Computed values

Crystal & Case & Method & Remark & Result \\
\hline
silicon (amorphous, hydrogenated, 10 at.% H, cell formula H$_{12}$Si$_{108}$) & reaction Si-H + H2 → Si-H + H2 of one molecule with one Si-H bond, mean value for 3 representative bonds & rev-vdW-DF2 on r2SCAN+rVV10 geometries & the same calculation in r2SCAN+rVV10 missed its lab check on reaction energies; a learned potential made the glass; some cells of the glass have a lower form; an exchange, so it measures only a rearrangement of the glass & reaction energy (relative to the gas-phase molecule and pristine glass, by-product in the gas phase, negative if exothermic) 0.00 eV \\
a-SiCN:H with 39 at.% H (modeled as Si$_{36}$N$_{22}$C$_{28}$H$_{54}$) & reaction Si-N + HF → Si-F + H-N of one molecule with one Si-N bond, attack on the Si of one SiN4 unit, at a 1.79 Å bond selected for a low-lying product, leaving N shared by 3 Si at 112° and 127° to that bond & PBE0-D3(BJ) on r2SCAN+rVV10 geometries & the glass is a bond-switching model; the molecule splits at another bond first & theoretical Γ-point electronic gap of the cell in the reaction's final state 5.49 eV \\
In-Ga-Zn oxide (amorphous, 1:4:1 metal atomic ratio) & O atom (bonded to 1 Ga and 3 Zn at 1.89 to 2.12 Å), quenched structure 1, no defects & DFT-r2SCAN & such values missed their lab check; a learned potential made the glass & NQCC C_Q for ¹⁷O -1.87 MHz; quadrupole asymmetry parameter η 0.60 \\
deposition of solid Ir from gaseous IrF$_{6}$ and CH$_{3}$CH$_{2}$OH by IrF$_{6}$ + 3 CH$_{3}$CH$_{2}$OH → Ir + 3 CH$_{3}$CHO + 6 HF, with all other species gaseous & - & CCSD(T) with measured sublimation enthalpies & - & reaction enthalpy at 298 K -5.68 eV \\